First-principles data

Task: estimate the DFT-PBEsol result for Os₂As₂TeSe in No. 2.
Answer: formation energy -0.21 eV/atom

Q: What does DFT (LDA) give for Ba₃SnS₄ in No. 123 (remark: doubtful: it includes the strain energy of another functional's geometry)?
A: The formation energy is -1.77 eV/atom.

Q: What does DFT-r2SCAN give for RhPdIn₂ in No. 123 (starting from P4/mmm structure 2)?
A: The formation energy is -0.53 eV/atom.

Task: estimate the r2SCAN+D3(BJ) result for Bi₃S₃O₂ in No. 139.
Answer: formation energy -0.88 eV/atom

Q: What does DFT-r2SCAN give for rock-salt vanadium(IV) carbide in No. 225?
A: The formation energy is -0.59 eV/atom.
When VC (Fm-3m) is measured, the formation enthalpy is -100.9 kJ/mol (NaCl type).

Task: estimate the DFT-PBEsol result for La₂YSbP in No. 26.
Answer: formation energy -1.15 eV/atom

Q: What does MACE-MPA-0 (machine-learned potential) give for SrZnGa₂ in No. 63?
A: The formation energy is -0.35 eV/atom.

Q: What does DFT-PBEsol give for ZrW₂C₂ in No. 71?
A: The formation energy is -0.36 eV/atom.

Task: estimate the SCAN result for Sc2In3YSb6 in P3m1 (remark: doubtful: it includes the strain energy of another functional's geometry).
Answer: formation energy -0.46 eV/atom

Q: What does DFT-r2SCAN give for LaPt₄Ag in No. 216?
A: The formation energy is -0.80 eV/atom.

Task: estimate the BLYP result for LaOs2Ga2C in P4/mmm (remark: doubtful: it includes the strain energy of another functional's geometry).
Answer: formation energy -0.23 eV/atom

Q: What does DFT (LDA) give for MgNi₂B₂ in No. 139?
A: The formation energy is -0.30 eV/atom.